DFT results

CoCsF3 (P6_3/mmc)
functional: r2SCAN
largest spin moment on one atom: 2.671 μB